Computed values

When a Zn atom (bonded to 4 O and 1 H; to 4 O without the defect; 1.74 Å from the defect) at interstitial H (charge -1; as H on metal; nearest metals Zn at 1.6 Å, Zn at 1.7 Å, Ga at 2.5 Å, Ga at 2.8 Å and In at 3.5 Å) in a-InGaZnO4 is calculated with DFT-r2SCAN (remark: such values missed their lab check; a learned potential made the glass; usually not the lowest form at this charge; includes a lasting rearrangement of the glass), the C_Q (e²qQ/h) of ⁶⁷Zn is 27.0 MHz and the asymmetry parameter of the nuclear quadrupole interaction is 0.64.